Simulation summary

According to PBEsol, rock-salt TiC (+1.5% biaxial strain in the (001) plane) has a DOS within ~0.2 eV of EF of 0.152 states/eV per atom, an average electron speed at the Fermi level of 5.597 10⁵ m/s, a strain energy of 7.933 meV atom⁻¹ and a mean biaxial stress (tension positive) of 8.483 GPa.
At the MACE-MPA-0 (machine-learned potential) level, NaMnVF₆ (P4₂nm) shows a lowest optical phonon frequency at Γ (imaginary shown as negative) of 66.79 cm⁻¹.
According to PBEsol, D022 VAl₃ (+2.4% biaxial strain in the (001) plane) has a DOS within ~0.2 eV of EF of 0.267 states/eV per atom, an average electron speed at the Fermi level of 1.905 10⁵ m/s, a strain energy of 15.30 meV atom⁻¹ and a mean biaxial stress (tension positive) of 6.783 GPa.
According to PBEsol, RuNiAl₂ (P4/mmm) (+1% biaxial strain in the (110) plane) has a volume per atom of 12.7 Å³ per atom.
According to PBE, a sheet of PbFI (-0.75% biaxial strain in its plane) has an ionisation energy of 6.53 eV.
At the PBEsol level, Ga4NPAs2 (I-4) shows a volume per atom of 18.6 Å³ per atom.
According to vdW-DF-C09, collinsite (Ca₂MgH₄P₂O₁₀) (+1% biaxial strain in the (001) plane) has a CBM effective mass of 0.46 m_0.
At the MACE-MPA-0 (machine-learned potential) level, TaMo₂CN₂ (Amm2) shows a Hill-averaged shear modulus GH of 160.3 GPa, a Hill Young's modulus EH of 424.4 GPa, a ν_VRH of 0.324, a polycrystalline longitudinal sound velocity of 7.465 km/s, a polycrystalline transverse sound velocity of 3.808 km/s and a Debye temperature derived from elastic moduli of 583.1 K.
At the PBEsol level, Hf₂ZrNiSi₄ (Pm) (+1% uniaxial strain along [010]) shows a volume per atom of 15.9 Å³ per atom.
According to LDA, Ag₈S (F-43m) has a volume per atom of 18.7 Å³ per atom.
According to PBEsol, MgZnGaAl3O8 (R3m) (+1.6% biaxial strain in the (0001) plane) has a unit cell dimension a of 5.845 Å, a cell length c of 14.13 Å, a density of 4.389 g/cc, an average nearest-neighbour interatomic distance of 1.944 Å, a shortest center-to-vertex distance in the O coordination polyhedron of 1.927 Å and a longest center-to-vertex distance in the O coordination polyhedron of 1.998 Å.
At the PBEsol level, ScInO₃ (R3c) (+1.5% biaxial strain in the (10-10) plane) shows a calculated direct band gap of 2.708 eV.